clean (001)-oriented monoclinic HfO2 surface, surface Hf atom (bonded to 6 O, and to O of the adsorbate; 1.1 Å below the adsorbate-free surface's top heavy atom) beside intact adsorbed H2O, adsorbate coverage of 0.95 per nm²
functional: PBEsol ΔSCF on r2SCAN+rVV10 geometries
remark: its lab check passed, but had no case like this; the surface is metastable, as it has a lower form; its calibration, in a metal, may not carry over; at best metastable, as a reacted form is lower; less sure for a transition metal in a compound
core-level Hf 4f7/2 binding energy (from the vacuum level of the adsorbate-free surface, calibrated to one measured line): 21.90 eV